Q: What does rev-vdW-DF2//r²SCAN+rVV10 give for the reaction Ru(C6H6)(chd·H)* + H2 → RuH(C6H6)* + chd·H2 on amorphous SiO2 with 4.1 OH per nm², carrying the product of O-H* + Ru(C6H6)(chd) → O-Ru(C6H6)(chd·H)* (surface cell area 1.45 nm²) (remark: not checked against measurements; a lower path may exist; one patch of a glass that a learned potential made; the precursor's own reaction is doubtful; the reference surface relaxed to a lower form; the slab has a lower form)?
A: The activation barrier relative to the adsorbed state is 1.23 eV and the E_TS relative to the separated reactants is 1.15 eV.

Task: estimate the r²SCAN+rVV10 result for the reaction AsH3(g) → AsH2* + H* (dissociative adsorption) at two bonded surface atoms (bare Si and bare Si) on otherwise H-terminated Si(110) (1.25 nm² supercell) (remark: this method missed its lab check on barriers).
Answer: E_a from the adsorbed state 0.48 eV, E_TS relative to separated reactants -0.35 eV and activation energy for the back reaction 2.22 eV